Calculated properties

According to LDA, ordered Ga0.25Al0.75P0.75As0.25 in No. 160 has a volume per atom of 20.6 Å³/atom. According to PBEsol, a neutral Br-on-Cl antisite defect (Br(Cl)) (site 2 of 2) in a sheet of ordered ZrNCl0.75Br0.25 (36-atom simulation cell) (remark: doubtful) has an IP of 6.50 eV. At the r2SCAN+rVV10 level, an ultrathin sheet of Ge2Sb2Se5 in No. 164 (2L) shows an avg. NN distance r_NN of 2.789 Å, a thickness d from the bottommost to the topmost atom of 29.49 Å and an average layer-to-layer distance of 16.17 Å. At the revPBE+D3(BJ) level, an ultrathin sheet of BiSbTe2Se (remark: doubtful: it includes the strain energy of another functional's geometry) shows an enthalpy of formation of -0.07 eV atom⁻¹. According to HSE06@PBE, the M-yttrium orthoniobate(010) surface (thickness t = 10.9 Å) has an EA of 2.79 eV. According to r²SCAN, CsRb2TaO8 in No. 121 has an enthalpy of formation of -1.57 eV atom⁻¹. According to EAM (force field), the (0001) surface of delta-Al3Ni2 in P-3m1 (14.7 Å film) has an E_surf of 1.36 J/m^2. According to PBE, the MnP-type palladium monosilicide(001) surface (thickness t = 12.1 Å) (remark: doubtful: it includes the strain energy of another functional's geometry) has an E_surf of 1.55 J/m^2.